Computed values

* Hf$_2$SnS$_4$Se$_2$ [Cm], 2D form, 2 ML: r²SCAN+D3(BJ) conduction-band effective mass 0.49 m0
* Pd$_3$In [Pm$\bar{3}$m], $\mathrm{Co_{Pd}}$, substituted fraction x = 1/24: DFT-PBEsol length of lattice vector a 3.963 Å, mean distance between the dopant and its 12 nearest neighbours 2.768 Å, per-atom volume change ΔV/V$_0$ -0.554 %
* Li2MgNi3H9 [P-3m1]: mBEEF (remark: doubtful: it includes the strain energy of another functional's geometry) mixing energy relative to LiNiH$_3$ and MgNiH$_3$ in the Pm$\bar{3}$m structure -21.52 meV atom⁻¹
* CaCrO$_3$, slab cut parallel to the (001) plane, approximately 8 Å thick, with Se on the outermost O sites: DFT-r2SCAN WF 5.5 eV
* Ni$_6$Zn$_2$Ge, slab cut parallel to the (10$\bar{1}$0) plane, ≈12-Å-thick layer, indices in the ordered crystal's lattice basis: DFT-PBEsol N(E) within ~0.2 eV of E$_F$ 0.854 states/eV per atom
* Hg4SSeTe2 [I-42m, tetragonal], neutral Te vacancy defect (Vac_Te), 32-site supercell, all Δμ = 0 relative to the elemental phases: DFT-r2SCAN E$_f$ 2.5 eV
* CaY2Au2CuIn3 [Cm], Pd substituting for Au, 1 in 6: DFT (LDA) N(E) within ~0.4 eV of E$_F$ 0.500 states/eV per atom
* Li$_2$CaZrAs$_4$ [P4mm]: SCAN N(E) within ~0.4 eV of E$_F$ 0.259 states/eV per atom
* BaHfAs$_2$ [P6$_3$/mmc], neutral $\mathrm{V_{Ba}}$, 32-atom simulation cell: DFT-r2SCAN mean outward relaxation of the nearest neighbours around the defect 0.002 Å, maximum change in position of a host atom 0.029 Å
* rutile VO2 [P42/mnm], (101) surface, 4.8 Å film: DFT-r2SCAN WF 5.4 eV; vs experiment: VO2 (P21/c): work function = 4.81 eV
* Mn$_2$SnS$_6$ [C2/m], 2D form, 2 ML: DFT-HSE06 calculated E$_{gap}$ 1.0 eV
* MgZr$_5$Zn$_4$ [P4/mmm]: PET-OMat-S (machine-learned potential) arithmetic mean of the Voigt and Reuss shear moduli 29.93 GPa, Young's modulus (Voigt–Reuss–Hill average) 80.79 GPa, elastic stiffness c11 113.3 GPa, elastic stiffness c12 82.76 GPa, elastic stiffness c13 84.50 GPa, elastic stiffness c33 89.48 GPa
* In3AlN2P2 [Cm]: DFT-PBEsol (remark: doubtful: it relaxed to a cell whose proportions differ from the given one's by over 8%) N(E) within ~0.4 eV of E$_F$ 0.089 states/eV per atom
* SnGe$_4$ [Cm], $\mathrm{In_{Sn}}$ (site 1 of 2), substituted fraction x = 1/6: DFT-r2SCAN length of lattice vector a 13.72 Å, lattice parameter b 4.115 Å, c-axis length 10.18 Å, mean distance between the dopant and its 4 nearest neighbours 2.610 Å, per-atom volume change ΔV/V$_0$ -0.138 %
* TaMo$_5$(11$\bar{2}$0) surface [P$\bar{3}$m1], 4.5 Å thin film: DFT-r2SCAN WF 4.5 eV
* RuRhAl$_{12}$ [Amm2], neutral $\mathrm{Rh_{Ru}}$, 56-atom simulation cell: DFT-r2SCAN mean outward relaxation of the nearest neighbours around the defect 0.011 Å, maximum change in position of a host atom 0.043 Å
* Mg$_4$Zn$_3$HgF$_8$ [R$\bar{3}$m]: DFT-HSE06 calculated E$_{gap}$ 0.0 eV
* HfSeH$_2$ [R$\bar{3}$m], 2D form, 3 ML: TASK hole eff. mass (directional harmonic avg.) 0.433 m0
* Rb$_2$TeBr$_6$ [I4/m], $\mathrm{S_{Br}}$ (1-fold site), substituted fraction x = 1/24: OFR2 total spin magnetic moment of the cell 1 μ_B, highest spin moment of any atom 0.200 μ_B
* BaHgSnS$_4$ [Ama2], neutral $\mathrm{Sn_{Hg}}$, 28-atom supercell, elemental reference states: DFT-HSE06 (remark: doubtful: it includes the strain energy of another functional's geometry) E$_f$ 0.2 eV
* Zr$_3$O [P6$_3$22], $\mathrm{Co_{Zr}}$, substituted fraction x = 1/18: DFT (LDA) N(E) within ~0.4 eV of E$_F$ 0.781 states/eV per atom, near-E$_F$ spin polarization -3.06 %, total spin magnetic moment of the cell 0.713 μ_B, highest spin moment of any atom 0.750 μ_B
* B1 YS(001) surface, 10.9 Å thin film: DFT-HSE06 calculated E$_{gap}$ 0.0 eV; vs experiment: bulk YS (Fm-3m): band gap = 0 eV (a metal, no gap)
* CuSO$_4$ [P2$_1$/m]: PBEsol+D3 (remark: not the ground state) highest spin moment of any atom 0.567 μ_B; vs experiment: CuSO4 (Pnma): ordered moment = 0.83 μB (for Cu, 4.2 K)
* Ti$_6$CuTe$_2$(10$\bar{1}$0) surface [P$\bar{6}$2m], 12.2 Å thin film: r²SCAN+SOC N(E) within ~0.2 eV of E$_F$ 1.350 states/eV per atom
* Co5Te6 [R-3]: PET-OMat-S (machine-learned potential) elastic stiffness c44 45.70 GPa, isotropic Poisson ratio (VRH) 0.285, longitudinal sound velocity v$_l$ (polycrystalline) 4.133 km/s, polycrystalline transverse sound velocity 2.265 km/s, θ$_D$^el 281.8 K
* CrRh4 [I4/m], (110) surface, 12.6 Å film: SevenNet-l3i5 (machine-learned potential) surface energy σ 2.1 J/m^2
* NiAgRuCu2Al5 [Cm]: DFT-r2SCAN N(E) within ~0.4 eV of E$_F$ 0.332 states/eV per atom
* Nb$_3$VMo$_2$Si$_4$ [Amm2]: PET-MAD-S 1.6 (machine-learned potential) polycrystalline transverse sound velocity 3.759 km/s, θ$_D$^el 505.6 K
* SrSb2 [P21/m], (110) surface, 9.5 Å film: DFT-r2SCAN WF 4.2 eV
* Hf$_2$CSe [R3m]: DFT-PBEsol (remark: without LO-TO splitting) ω$_{max}$(Γ) 585 1/cm
* FeIr$_2$Ni(100) surface [I$\bar{4}$m2], 3.6 Å thin film: SevenNet-l3i5 (machine-learned potential) surface energy σ 0.9 J/m^2
* Ca$_3$Ru$_4$Ge$_4$ [I$\bar{4}$3m]: r²SCAN+SOC N(E) within ~0.4 eV of E$_F$ 0.495 states/eV per atom